DFT results

NiPdSnZr (F-43m) by GGA-PBEsol → DOS within ~0.2 eV of E_F 0.519 states/eV per atom, ⟨v_F⟩ 4.137 10⁵ m/s, G_VRH 30.59 GPa, VRH-averaged elastic modulus E 86.34 GPa, C11 174.5 GPa, C12 155.9 GPa